Calculated properties

Within MACE-MPA-0 (machine-learned potential), monoclinic TiVNi2Si3Ge (C2/m) (remark: doubtful: it relaxed to a cell whose proportions differ from the given one's by over 8%) is found to have a Hill shear modulus of 55.53 GPa, an E_VRH of 150.1 GPa, a maximum zone-centre vibrational frequency of the computational cell of 376.2 cm-1, an energy of mixing ΔE_mix (reference states: TiVNi2Si4 and TiVNi2Ge4, both in space group I4/mmm) of 19.87 meV per atom, a Poisson's ratio from the Hill-averaged bulk and shear moduli of 0.352 and an aggregate compressional wave velocity V_P of 6.281 km/s.
A neutral In interstitial (In_i) in tetragonal La2IrIn8 (P4/mmm) (supercell size: 33 atoms, reference: pure elements) was studied in r²SCAN+SOC (remark: doubtful: it includes the strain energy of another functional's geometry), where its ΔE_f equals 0.8 eV.
In6Ga4As5P3Sb2 (Cm) was studied in r2SCAN, where its average volume per atom equals 27 Å³/atom.
Within PBEsol, Sc substituting for Ca in CaCuO2 (P4/mmm) (1 in 8) is found to have a density of states N(E) averaged over approximately E_F ± 0.4 eV of 0.165 states/eV per atom.
The (100) surface of TiNi5Cu2 (I4/mmm) (7.2 Å film) was studied in PBEsol, where its work function equals 4.7 eV.
A 2D form of monoclinic Mo2Se3Te (C2/m) (2-layer stack) was studied in r2SCAN, where its electron affinity χ equals 3.7 eV.
Within HSE12s, an orthorhombic Cd3Zn2Se2Te3(100) slab (Imm2) (6.5 Å thick layer) (remark: doubtful: it includes the strain energy of another functional's geometry) is found to have a surface energy of 0.3 J m-2.
a ullmannite-type IrSbSe(001) slab (6.2 Å thick layer) was studied in HSE12, where its theoretical bandgap energy equals 1.1 eV.
Within r2SCAN, a neutral Fe antisite on the I site (Fe_I) in cubic K2FeO6I (Fm-3m) (40 atoms/cell) (remark: not the ground state) is found to have a total magnetic moment per cell of 25 Bohr magnetons and a largest local magnetic moment (spin contribution) of 4.051 Bohr magnetons.
Within r2SCAN, a monoclinic Hg3ZnS4(010) slab (Cm) (8.1 Å thick layer) is found to have an E_vac − E_VBM of 5.9 eV.
Within r2SCAN, Ti8MoSi3C3 (Cm) (middle pair) is found to have a density of states N(E) averaged over approximately E_F ± 0.4 eV of 0.507 states/eV per atom.
Within PBEsol, In substituting for Ag in Sr3CaAg4 (P4/mmm) (1 in 16) is found to have a substitutional energy of -0.4 eV.
orthorhombic YSc2N3 (Cmcm) was studied in TASK, where its effective mass of electrons equals 0.44 m_0.
Within r2SCAN, triclinic CuAgAs2O4 (P1) is found to have a hole effective mass (harmonic mean over directions) of 1.490 m_0, a Hill shear modulus of 16.77 GPa, an E_VRH of 42.71 GPa and an energy of mixing ΔE_mix (reference states: CuAsO2 and AgAsO2, both in space group C2) of 28.78 meV per atom.
Ge2SbTeSe2 (Pm) was studied in HISS+SOC (remark: doubtful: it includes the strain energy of another functional's geometry), where its energy of mixing ΔE_mix (reference states: Ge2SbSe3 and Ge2SbTe3, both in space group P21/m) equals 16.93 meV per atom.
Within AM05, PtAg4 (I4/m) (remark: doubtful: it includes the strain energy of another functional's geometry) is found to have a formation energy from the elements of 0.0 eV atom⁻¹.
Within LDA, a neutral In monovacancy (V_In) (site 6 of 7) in monoclinic In7P4As2Sb (Cm) (supercell size: 42 atoms, reference: pure elements) (remark: doubtful: it includes the strain energy of another functional's geometry) is found to have a ΔE_f of 4.1 eV.
Sc3Pt2In (P4/mmm) was studied in PBEsol, where its density of states N(E) averaged over approximately E_F ± 0.2 eV equals 0.702 states/eV per atom.
Within PBEsol, orthorhombic Cs2LiAgBrCl3 (Pmm2) is found to have a polycrystalline transverse sound velocity of 1.260 km/s and a Debye temperature Θ_D from the average sound velocity of 135.6 K.
Within r2SCAN, a Cl dopant on an O site (Cl_O) (site 3 of 3) in monoclinic LiRuPb2O6 (P21/c) (1-in-24 replacement) is found to have a cell length a of 5.574 Å, a unit cell dimension b of 5.636 Å, a unit-cell edge length c of 9.731 Å, a mean dopant–nearest-neighbour distance of 2.400 Å and a relative variation of the volume per atom of 4.545 %.
Within optPBE-vdW, a neutral Rb vacancy in RbHS (R3m) (36-atom cell) (remark: doubtful) is found to have a total magnetic moment per cell of 0.315 Bohr magnetons and a largest local magnetic moment (spin contribution) of 0.030 Bohr magnetons.
The neutral H interstitial (H_i) in triclinic ScBiS2 (P1) (supercell size: 32 atoms, reference: pure elements) was studied in HSE06 (remark: doubtful: the cell isn't fully relaxed), where its ΔE_f equals 0.5 eV.
monoclinic K2Li2PbO4 (C2/m) was studied in HSE06, where its theoretical largest E_g near the Fermi energy equals 3.020 eV and its theoretical energy gap between occupied and unoccupied states equals 3.020 eV.
Within PBEsol, a cubic YSn3(111) slab (10.7 Å thick layer) is found to have a work function of 3.9 eV.